First-principles data

When the (110) surface plane of Ni₅Sc₄Zn in #123 (4.4 Å thick film) is calculated with hybrid DFT (HSE06) (remark: doubtful: it includes the strain energy of another functional's geometry), the surface energy γ is 1.3 J/m2.
We ran PBEsol+DMFT on Ni₄PdPt in #216 and found that its long-time d-shell moment in the paramagnet (maximum over sites) is 0.569 μ_B and its highest instantaneous on-site magnetic moment of the d electrons is 1.046 μ_B.
We ran mBEEF on a neutral Zr monovacancy (v(Zr)) in V₄WZr in #216 (24-atom supercell) and found that its mean density of states in a window of roughly ±0.4 eV centred on EF is 1.303 states/eV per atom.
When Ag₅LaZn₇ in #5 is calculated with DFT (PBEsol) (remark: without LO-TO splitting), the highest optical phonon frequency at Γ is 240 cm^-1.